First-principles data

| Compound | Space group | System | Functional | Calculated E$_{gap}$ [eV] | observed |
|---|---|---|---|---|---|
| zinc selenide | - | (001) in-plane biaxial strain of +2% | GW (G0W0@PBE) | 2.20 | unstrained ZnSe (F-43m): band gap 2.8 eV (bulk) |
| NiCu$_2$Al intermetallic | P2/m | - | SCAN | 0.00 | - |